When vanadium (V, which isn't a vacancy) on Zr's site in monoclinic ZrO2 (P21/c) (charge -1, spin 1, about C1 symmetry) is calculated with DD-PBE0 on HSE06 geometries, the total oxygen spin population is 0.09 electrons, the total vanadium spin population is 1.89 electrons and the total zirconium spin population is 0.02 electrons.